We ran PBEsol+D3 on a 2D sheet of BiSbSe2Te (space group R3m) (1-layer) and found that its effective mass of electrons is 0.10 m0. When a 2D sheet of Eu3Bi2S4F4 (space group I4/mmm) (1-layer) is calculated with rVV10, the mean nearest-neighbour (NN) spacing is 2.586 Å, the separation of the outermost nuclei along the surface normal is 12.77 Å and the cell parameter a is 4.095 Å. We ran PBEsol on Cs2TaBr2I4 (space group C2/m) and found that its density of states within about 0.2 eV of the Fermi energy is 0.944 states/eV per atom. When Ti4CoAl3 (space group Cm) is calculated with r2SCAN, the cell parameter a is 10.55 Å, the b-axis length is 3.020 Å and the c-axis length is 9.095 Å. We ran PBEsol on a (101)-oriented surface of intermetallic BaMg (space group P4/mmm) (12.1 Å thick layer) and found that its mean nearest-neighbour (NN) spacing is 3.564 Å, its slab thickness between the outermost nuclei is 9.374 Å and its closest atom–atom distance is 3.533 Å. When a (110)-oriented surface of intermetallic Nb4Mo (space group I4/m) (5.1 Å thick layer) is calculated with r2SCAN, the specific surface energy is 2.63 J m⁻². When a neutral Sb antisite on the As site (SbAs) (site 1 of 4) in Ga2Al5As4Sb3 (space group R3m) (42 atoms/cell) is calculated with TASK, the calculated largest Eg near the Fermi energy is 0.995 eV and the calculated energy gap between occupied and unoccupied states is 0.995 eV. We ran r2SCAN on Co substituting for Pt (4-fold site) in Sr2Pt3ZnGe4 (space group P-4m2) (16.7% Co) and found that its cell parameter a is 4.354 Å, its c-axis length is 10.24 Å, its average nearest-neighbor distance at the 4-coordinate dopant site is 2.414 Å and its change in cell volume per atom is -1.729 %.